Compound, System, Theory, Remark, Result
an adlayer of atomic Br on Si-terminated C49-TiSi2(021) (axes a < c < b), 1.36 nm² cell, r²SCAN+rVV10//rev-vdW-DF2, not checked against measurements; the surface itself rearranges, "average formation energy per adsorbate at a coverage of 8.8 nm⁻², relative to gas-phase Br₂ -1.80 eV; average formation energy per adsorbate at a coverage of 9.6 nm⁻², relative to gas-phase Br₂ -1.71 eV"
layer of Br adatoms on the Al-terminated (110) surface of Al₃Ti, 1.4 nm² cell, rev-vdW-DF2, not checked against measurements; the surface itself rearranges, "average formation energy per adsorbate at a coverage of 7.1 nm⁻², relative to gas-phase Br₂ -1.90 eV"
an adlayer of atomic Si on Ni/Si-terminated NiSi(010) (axes b < a < c), 1.16 nm² cell, rev-vdW-DF2, not checked against measurements; lies above a mixture of thinner and denser layers in rev-vdW-DF2, "E_f per adsorbate at 10.4 nm⁻² (average, referenced to SiH₄(g) and H₂(g)) -0.37 eV"
an adlayer of atomic O on Si-terminated tetragonal WSi2(112), 1.24 nm² cell, r²SCAN+rVV10//rev-vdW-DF2, "not checked against measurements; the surface itself rearranges; at best metastable in rev-vdW-DF2; may be far too high, as forms that rebuild the surface were set aside", "average formation energy per adsorbate at a coverage of 19.3 nm⁻², relative to gas-phase O₂ -3.40 eV"
NH adlayer on Si-terminated CoSi₂(111), 1.12 nm² cell, r²SCAN+rVV10//rev-vdW-DF2, not checked against measurements; the surface itself rearranges, "E_f per adsorbate at 3.6 nm⁻² (average, referenced to NH₃(g) and H₂(g)) -0.13 eV; E_f per adsorbate at 9.9 nm⁻² (average, referenced to NH₃(g) and H₂(g)) -0.04 eV; E_f per adsorbate at 10.8 nm⁻² (average, referenced to NH₃(g) and H₂(g)) -0.01 eV; E_f per adsorbate at 11.7 nm⁻² (average, referenced to NH₃(g) and H₂(g)) 0.00 eV; E_f per adsorbate at 15.2 nm⁻² (average, referenced to NH₃(g) and H₂(g)) 0.07 eV"
layer of Cl adatoms on the Si-terminated (10-12) surface of TaSi₂, 1.53 nm² cell, RPBE//rev-vdW-DF2, "not checked against measurements; the surface itself rearranges; may be far too high, as forms that rebuild the surface were set aside", "average formation energy per adsorbate at a coverage of 10.5 nm⁻², relative to gas-phase Cl₂ -1.37 eV"
CN-covered Ir(111), 1.03 nm² cell, rev-vdW-DF2, -, "E_f/adsorbate (mean) at 9.7 per nm², gas references CH₄, NH₃ and H₂ 2.87 eV; E_f/adsorbate (mean) at 10.7 per nm², gas references CH₄, NH₃ and H₂ 2.94 eV; E_f/adsorbate (mean) at 11.6 per nm², gas references CH₄, NH₃ and H₂ 3.03 eV; E_f/adsorbate (mean) at 15.5 per nm², gas references CH₄, NH₃ and H₂ 3.43 eV"
Si adatom layer on the (321) face of molybdenum, 1.11 nm² cell, optB88-vdW//rev-vdW-DF2, -, "E_f per adsorbate at 13.5 nm⁻² (average, referenced to SiH₄(g) and H₂(g)) -0.91 eV; E_f per adsorbate at 16.2 nm⁻² (average, referenced to SiH₄(g) and H₂(g)) -0.78 eV"
an adlayer of SiH on Ru(0001), 1.02 nm² cell, r²SCAN+rVV10//rev-vdW-DF2, lies above a mixture of thinner and denser layers in rev-vdW-DF2, "E_f per adsorbate at 3.9 nm⁻² (average, referenced to SiH₄(g) and H₂(g)) -1.92 eV"
an adlayer of CN on Si-terminated Mo3Si(110), 1.35 nm² cell, r²SCAN+rVV10//rev-vdW-DF2, not checked against measurements; lies above a mixture of thinner and denser layers in rev-vdW-DF2, "E_f/adsorbate (mean) at 3.0 per nm², gas references CH₄, NH₃ and H₂ 2.82 eV"
an adlayer of Cp on Al/Ni-terminated NiAl(110), 0.94 nm² cell, optB88-vdW//rev-vdW-DF2, not checked against measurements, "E_f per adsorbate at 1.1 nm⁻² (average, referenced to CH₄(g) and H₂(g)) 5.47 eV; E_f per adsorbate at 2.1 nm⁻² (average, referenced to CH₄(g) and H₂(g)) 5.53 eV; E_f per adsorbate at 3.2 nm⁻² (average, referenced to CH₄(g) and H₂(g)) 5.59 eV; E_f per adsorbate at 4.3 nm⁻² (average, referenced to CH₄(g) and H₂(g)) 5.71 eV; E_f per adsorbate at 5.3 nm⁻² (average, referenced to CH₄(g) and H₂(g)) 6.27 eV"
an adlayer of SiCl on Rh(211), 1.07 nm² cell, rev-vdW-DF2, "the surface itself rearranges; a forced packing, past saturation", "E_f/adsorbate (mean) at 12.2 per nm², gas references SiH₄, HCl and H₂ -2.26 eV"
OH adlayer on Si-terminated NiSi₂(111), 1.15 nm² cell, optB88-vdW//rev-vdW-DF2, "not checked against measurements; the surface itself rearranges; may be far too high, as forms that rebuild the surface were set aside", "E_f per adsorbate at 13.0 nm⁻² (average, referenced to H₂O(g) and H₂(g)) -1.08 eV; E_f per adsorbate at 15.6 nm⁻² (average, referenced to H₂O(g) and H₂(g)) -0.99 eV"
layer of Cl adatoms on tetragonal MoSi₂(110) with Mo/Si termination, 1.25 nm² cell, r²SCAN+rVV10//rev-vdW-DF2, not checked against measurements, "average formation energy per adsorbate at a coverage of 10.4 nm⁻², relative to gas-phase Cl₂ -1.81 eV; average formation energy per adsorbate at a coverage of 11.2 nm⁻², relative to gas-phase Cl₂ -1.67 eV"
CHC adlayer on the Mo/N-terminated β-Mo₂N(001) surface, 1.08 nm² cell, rev-vdW-DF2, not checked against measurements, "E_f per adsorbate at 0.9 nm⁻² (average, referenced to CH₄(g) and H₂(g)) 2.06 eV; E_f per adsorbate at 1.9 nm⁻² (average, referenced to CH₄(g) and H₂(g)) 2.13 eV; E_f per adsorbate at 3.7 nm⁻² (average, referenced to CH₄(g) and H₂(g)) 2.10 eV; E_f per adsorbate at 5.6 nm⁻² (average, referenced to CH₄(g) and H₂(g)) 2.16 eV; E_f per adsorbate at 6.5 nm⁻² (average, referenced to CH₄(g) and H₂(g)) 2.46 eV; E_f per adsorbate at 7.4 nm⁻² (average, referenced to CH₄(g) and H₂(g)) 2.70 eV"
an adlayer of Al(CH3) on Al-terminated Al3Ta(110), 1.4 nm² cell, RPBE//rev-vdW-DF2, not checked against measurements, "ΔEf per adsorbate at 12.2 nm^-2 vs. Al(s), CH₄(g), H₂(g), mean 1.27 eV"